Crystal, Symmetry, Case, Theory, Result
Ru3IrO8, "Immm, No. 71", "neutral point defect V_O, oxygen-rich environment, lattice site 8n at (x, y, z) = (0.25, 0.19, 0)", DFT (r2SCAN), formation energy before relaxation 4.13 eV; net magnetic moment change Δμ -0.2 μ_B
delta-strontium metasilicate, -, "(001) surface plane, top layer 2 O, then O", DFT (r2SCAN), surface energy σ 0.46 J m⁻²
diamond cubic silicon, "Fd-3m, No. 227", Te_Si-S_Si pair, DFT (r2SCAN), (+/2+) CTL above the VBM 0.47 eV; (0/+) CTL above the VBM 0.71 eV
CuAu-ordered Ga2AsP, -, "point defect H_i, growth conditions most conducive to defect formation", r2SCAN with HSE06 band edges, E_form at the VBM (q = +1) 1.22 eV; E_form at the VBM (q = -1) 3.29 eV
LaV0.375Y0.625O3, "Pnma, No. 62", randomly substituted solid solution, hybrid DFT (HSE06), theoretical VBM–CBM gap 2.94 eV
Ga0.891Al0.109As, F-43m, random alloy, DFT (r2SCAN), ΔEf -0.47 eV atom⁻¹
C16H26Cu2N4O12, "P-1, No. 2", "(001) surface plane, top layer H (out of H2O), then CN and CH3, from the bulk band edges", r2SCAN+rVV10, E_vac − E_VBM 5.59 eV
Ca2Ni7, "R-3m, No. 166", "(0001) surface plane, top layer Ni, then Ca", DFT (r2SCAN), WF 3.29 eV